Compound & System & Method & Remark & Weakest principal phosphorus-31 hyperfine coupling [MHz] & ³¹P hyperfine parameter A$_{yy}$ (principal value of intermediate magnitude) [MHz] & Strongest principal phosphorus-31 hyperfine coupling [MHz] \\
\hline
zinc-blende gallium monophosphide & Ge$_{P}$ center, charge 0, spin 1/2, about C1 symmetry, nucleus: P with 4 Ga at 2.35 to 2.37 Å, 3.83 Å from the atom with the most spin & hybrid DFT (HSE06) & sensitive to the k-mesh; the isotropic part lacks core polarization & 4.56 & 4.63 & 40.4 \\